{"formula": "AlLaBaSe4", "sg": "P21/m, #11", "xc": "r²SCAN+rVV10", "occupation n_4p per Se atom": 4.9, "normalized first moment of the occupied Se 4p projected density of states about the VBM [eV]": -2.10}
{"formula": "Zr4AlGe7", "sg": "I-4m2", "xc": "r2SCAN", "occupation n_4d per Zr atom": 3.3, "band center ε_4d − EF of occupied Zr states [eV]": -2.54, "occupation n_3p per Al atom": 2.0, "band center ε_3p − EF of occupied Al states [eV]": -3.87, "occupation n_4s per Ge atom": 1.3, "band center ε_4s − EF of occupied Ge states [eV]": -8.89}
{"formula": "Ni3CeRb2S6", "sg": "Fmmm, #69", "xc": "r2SCAN", "occupation n_4p per Rb atom": 6.0, "normalized first moment of the occupied Rb 4p projected density of states about the VBM [eV]": -10.81, "occupation n_5d per Ce atom": 2.2, "occupation n_4f per Ce atom": 1.0, "normalized first moment of the occupied Ce 4f projected density of states about the VBM [eV]": -0.92, "occupation n_3d per Ni atom": 8.7}
{"formula": "FeTaSi", "sg": "P-62m, #189", "xc": "r2SCAN", "occupation n_5d per Ta atom": 4.3, "band center ε_5d − EF of occupied Ta states [eV]": -3.18, "occupation n_3d per Fe atom": 6.8, "band center ε_3d − EF of occupied Fe states [eV]": -2.69, "occupation n_3p per Si atom": 3.1, "band center ε_3p − EF of occupied Si states [eV]": -4.39}
{"formula": "SnZn2La2", "sg": "Cmmm, #65", "xc": "r2SCAN", "occupation n_5s per Sn atom": 1.4, "band center ε_5s − EF of occupied Sn states [eV]": -7.20, "occupation n_5p per Sn atom": 3.1, "band center ε_5p − EF of occupied Sn states [eV]": -1.75}
{"formula": "C16H24CdN8O8", "sg": "P-1, #2", "xc": "r²SCAN+rVV10", "occupation n_2p per N atom": 3.7, "normalized first moment of the occupied N 2p projected density of states about the VBM [eV]": -5.52, "occupation n_1s per H atom": 0.5, "normalized first moment of the occupied H 1s projected density of states about the VBM [eV]": -7.18}
{"formula": "Ga3Zn2Sr", "sg": "P6/mmm, #191", "xc": "r2SCAN", "occupation n_3d per Zn atom": 9.9, "band center ε_3d − EF of occupied Zn states [eV]": -7.98, "occupation n_4s per Ga atom": 1.4, "band center ε_4s − EF of occupied Ga states [eV]": -6.34, "occupation n_4p per Ga atom": 2.8, "band center ε_4p − EF of occupied Ga states [eV]": -3.45}
{"formula": "La4AsTe3", "sg": "Cmmm, #65", "xc": "r²SCAN+rVV10", "occupation n_5d per La atom": 2.1, "occupation n_4f per La atom": 0.2, "band center ε_4f − EF of occupied La states [eV]": -2.17, "occupation n_4s per As atom": 1.5, "band center ε_4s − EF of occupied As states [eV]": -10.71, "occupation n_4p per As atom": 3.7}
{"formula": "HgCuBa2TlO5", "sg": "I4mm, #107", "xc": "r²SCAN+U", "occupation n_6s per Tl atom": 1.5, "band center ε_6s − EF of occupied Tl states [eV]": -4.33, "occupation n_6p per Tl atom": 1.0, "band center ε_6p − EF of occupied Tl states [eV]": -3.00, "occupation n_5p per Ba atom": 5.9, "band center ε_5p − EF of occupied Ba states [eV]": -11.02}
{"formula": "BiCuBa", "sg": "P-6m2, #187", "xc": "r²SCAN+rVV10", "occupation n_6p per Bi atom": 4.6, "band center ε_6p − EF of occupied Bi states [eV]": -2.57}
{"formula": "MnSbO4", "sg": "Cm, #8", "xc": "r²SCAN+U", "occupation n_3d per Mn atom": 4.9, "band center ε_3d − EF of occupied Mn states [eV]": -4.11, "occupation n_5s per Sb atom": 0.7, "band center ε_5s − EF of occupied Sb states [eV]": -9.66, "occupation n_5p per Sb atom": 1.0, "band center ε_5p − EF of occupied Sb states [eV]": -6.50}
{"formula": "AlPdCoMn", "sg": "F-43m, #216", "xc": "r2SCAN", "occupation n_3p per Al atom": 2.6, "band center ε_3p − EF of occupied Al states [eV]": -3.53}
{"formula": "CeSBr3", "sg": "C2/m, #12", "xc": "r²SCAN+U", "occupation n_5d per Ce atom": 1.9, "occupation n_4f per Ce atom": 1.0, "band center ε_4f − EF of occupied Ce states [eV]": -0.61, "occupation n_3p per S atom": 4.1, "band center ε_3p − EF of occupied S states [eV]": -3.15, "occupation n_4p per Br atom": 5.3}
{"formula": "CuPdGe", "sg": "C2/m, #12", "xc": "r2SCAN", "occupation n_4p per Ge atom": 2.9, "band center ε_4p − EF of occupied Ge states [eV]": -4.19}
{"formula": "Au5BaSi2", "sg": "Pnma, #62", "xc": "r2SCAN", "occupation n_5p per Ba atom": 6.0, "band center ε_5p − EF of occupied Ba states [eV]": -13.85, "occupation n_5d per Au atom": 9.7, "band center ε_5d − EF of occupied Au states [eV]": -4.99, "occupation n_3p per Si atom": 3.2, "band center ε_3p − EF of occupied Si states [eV]": -4.02}
{"formula": "Al2Ni5Si", "sg": "Pbam, #55", "xc": "r2SCAN", "occupation n_3d per Ni atom": 8.9, "band center ε_3d − EF of occupied Ni states [eV]": -2.38, "occupation n_3p per Al atom": 2.4, "band center ε_3p − EF of occupied Al states [eV]": -4.66, "occupation n_3p per Si atom": 3.0, "band center ε_3p − EF of occupied Si states [eV]": -5.12}
{"formula": "Pt3ScCa2Ge4", "sg": "P-4m2, #115", "xc": "r2SCAN", "occupation n_4p per Ge atom": 3.1, "band center ε_4p − EF of occupied Ge states [eV]": -3.13}
{"formula": "Tl5GaCl6", "sg": "C2/m", "xc": "r²SCAN+rVV10", "occupation n_3p per Cl atom": 5.4, "normalized first moment of the occupied Cl 3p projected density of states about the VBM [eV]": -2.56}
{"formula": "KTl2YBr6", "sg": "R3", "xc": "r²SCAN+rVV10", "occupation n_4p per Br atom": 5.5, "normalized first moment of the occupied Br 4p projected density of states about the VBM [eV]": -1.35}
{"formula": "Mg4RhIrGe2", "sg": "P-6m2", "xc": "r2SCAN", "occupation n_4p per Ge atom": 3.5, "band center ε_4p − EF of occupied Ge states [eV]": -3.43}
{"formula": "NiIr2Ge", "sg": "Fmmm, #69", "xc": "r2SCAN", "occupation n_5d per Ir atom": 8.0, "band center ε_5d − EF of occupied Ir states [eV]": -3.21, "occupation n_3d per Ni atom": 8.8, "band center ε_3d − EF of occupied Ni states [eV]": -2.08, "occupation n_4s per Ge atom": 1.4, "band center ε_4s − EF of occupied Ge states [eV]": -10.04}
{"formula": "La3TlO6", "sg": "Cmc21, #36", "xc": "r2SCAN", "occupation n_4f per La atom": 0.2, "normalized first moment of the occupied La 4f projected density of states about the VBM [eV]": -0.87, "occupation n_2p per O atom": 4.8, "normalized first moment of the occupied O 2p projected density of states about the VBM [eV]": -1.23}
{"formula": "FePtBr6", "sg": "C2/c", "xc": "r²SCAN+U+rVV10", "occupation n_3d per Fe atom": 6.2, "normalized first moment of the occupied Fe 3d projected density of states about the VBM [eV]": -3.54, "occupation n_5d per Pt atom": 8.3, "normalized first moment of the occupied Pt 5d projected density of states about the VBM [eV]": -3.78, "occupation n_4p per Br atom": 5.3, "normalized first moment of the occupied Br 4p projected density of states about the VBM [eV]": -2.28}
{"formula": "VKCsCl6", "sg": "Cm, #8", "xc": "r²SCAN+U+rVV10", "occupation n_5p per Cs atom": 6.0, "normalized first moment of the occupied Cs 5p projected density of states about the VBM [eV]": -6.30, "occupation n_3p per K atom": 6.0, "normalized first moment of the occupied K 3p projected density of states about the VBM [eV]": -12.21, "occupation n_3d per V atom": 3.3, "normalized first moment of the occupied V 3d projected density of states about the VBM [eV]": -2.79}